DFT results

- H interstitial defect in a low-density amorphous InGaZnO4 network (4.75 g cm⁻³), 168-atom model no. 6, EF = E_CBM, chemical potential from ½H2: HSE06 (relaxed in HSE06) (remark: a learned potential made the glass; not checked against measurements) formation energy of the most favorable site in the +1 charge state -0.94 eV, formation energy at the most stable site in charge state -1 (hydride only at charge -1) 0.02 eV
- c-Si, point defect C_i, lowest-energy configuration for each charge state: DFT-HSE06 hydrostatic strain-induced shift in formation energy for charge state q = +1 at ΔV/V = -1.5%, with EF at the valence band maximum 88 meV, hydrostatic strain-induced shift in formation energy for charge state q = +1 at ΔV/V = +1.5%, with EF at the valence band maximum -86 meV, strain-induced change in formation energy of the defect in charge state +1 with the Fermi level at the valence band maximum, most favourable orientation, (001) biaxial strain of -2% -84 meV, strain-induced change in formation energy of the defect in charge state +1 with the Fermi level at the valence band maximum, most favourable orientation, (001) biaxial strain of +2% -149 meV, formation enthalpy change of the defect in charge state +1 with uniaxial loading along [110] to -1% strain, preferred orientation, Fermi energy at the valence-band edge -20 meV, formation enthalpy change of the defect in charge state +1 with uniaxial loading along [110] to +1% strain, preferred orientation, Fermi energy at the valence-band edge -36 meV
- two-monolayer pseudomorphic Re film on Ru(0001): r2SCAN+rVV10 (remark: the added element's arrangement is assumed) d-band center εd (top-layer Re, vs. EF) -0.59 eV
- cyclo[C(O)CH2CHCHCHCHCHCH]* + O* → cyclo[C(O)CHCHCHCHCHCHCH]* + OH* on Cu(111): rev-vdW-DF2 dTS(C-H), breaking bond 1.27 Å, H–O distance in the transition state, forming bond 1.35 Å, imaginary frequency of the transition state (magnitude, rigid slab) 954 cm-1, q_ads(TS), net Bader charge -1.49 e, ΔZPE‡ (forward) -0.13 eV
- low-cristobalite SiO2(101) (NH2 coverage: 4.9 nm⁻²), band of the bend of NH bonded to two Si (one mode per cell) at the reacting site after the step N-H* + SiMe3(NMe2) → N-SiMe3* + HNMe2, in-plane cell area of 1.6 nm²: r2SCAN+rVV10 (remark: not checked against measurements; one of several forms of this termination; the product may have lower forms) absolute IR intensity A per cell (E-field perpendicular to the surface) 110 km/mol
- diamond-cubic Ge, nearest-neighbor Si_Ge–N_Ge pair, net magnetization 0 μB (q = +1), 1 μB (q = 0): DFT-r2SCAN (remark: one charge would lose its carrier to a band; this method missed its lab check) donor level (1+/0) above Ev -0.09 eV, donor level (1+/0) below Ec 0.54 eV
- initially clean a-HfO2 after O → 2 F exchange at 5.0 O sites per nm², surface area of 1.20 nm² per cell: HSE06//r2SCAN+rVV10 (remark: a rebuilt layer, which a real surface needn't reach; one patch of a glass that a learned potential made) valence-band maximum (VBM) of the upper half-slab on the absolute vacuum scale -8.53 eV, LUMO level of the upper half of the slab relative to vacuum -2.99 eV
- amorphous Al2O3 with 7.2 OH per nm², reaction [C5H9O2]* + MoCl5 → Cl* + [C5H9O2]MoCl4* at a full inhibitor layer of pivalic acid (bound by tBuCOOH + OH* → C5H9O2* + H2O; 3.6 per nm²), 1.11 nm² cell, gas at 10 Pa: transition-state theory on optB88-vdW//r2SCAN+rVV10 (remark: not checked against measurements; from a constrained structure, not a true saddle; one patch of a glass that a learned potential made; the final products' energy is unknown; the slab has a lower form; with estimated vibrations) log10 of the net rate per site in s⁻¹ at 250 °C, ignoring competing reactions -32.6, log10 of the net rate per site in s⁻¹ at 400 °C, ignoring competing reactions -25.9, log10 of the net rate per site in s⁻¹ at 550 °C, ignoring competing reactions -21.6
- TiO2 in the rutile structure, (101) film at +2% biaxial strain, space group P1, the ideal rutile cell's axes, single domain at 0 K and fixed strain: DFT-PBEsol (remark: the same calculation in r2SCAN+rVV10 missed its lab check; undoped rutile TiO2 comes out much too soft) min. principal dielectric constant (static) 132, second-largest principal static dielectric constant 157, maximum principal static relative permittivity 500
- Ta at the coherent Σ3 (112)[1-10] twin STGB of Mo (bcc), substitutional solute on the Mo site, 8.22 atoms nm⁻²: LAK + Landauer transport (remark: the same calculation in r2SCAN missed its lab check on pure metals' clean boundaries; the solute hardly binds there; the solute's site lies off the boundary plane; may not be converged) ΔRA relative to the clean boundary 0.265 fΩ m², area-specific resistance 0.941 fΩ m², ⟨R⟩, average electron reflection probability 52.0 %, Landauer conductance per unit area 0.5527 ×10¹⁵ S/m²
- amorphous Si3N4 with 4.3 NH2 and 4.3 NH per nm², reaction Ru(tmm)(CO)3 → Ru(tmm)(CO)2* + CO (Ru(tmm)(CO)3 = tricarbonyl(trimethylenemethane)ruthenium) at a full inhibitor layer of HCOOH (bound by HCOOH + NH2* → CHO2* + NH3; 4.3 per nm²), 1.16 nm² cell, gas at 10 Pa: transition-state theory on optB88-vdW//r2SCAN+rVV10 (remark: not checked against measurements; an unconfirmed saddle; its edge-sharing tetrahedra may be unusually reactive; one patch of a glass that a learned potential made; the slab has a lower form; with estimated vibrations) kB T² d ln k/dT for the reaction from the adsorbed state at 250 °C 1.63 eV, log k (base 10, k in s⁻¹) for the surface reaction from the adsorbed state at 250 °C -2.2, log10 of the rate constant of the reverse reaction in s⁻¹ at 250 °C 7.3, log10 of the reactive sticking coefficient at 250 °C -13.2
- the reaction SiC* → C* + Si* on Si-terminated Mo3Si(110): r2SCAN+rVV10//rev-vdW-DF2 (remark: not checked against measurements) ΔE of reaction with adsorbates at infinite separation 0.49 eV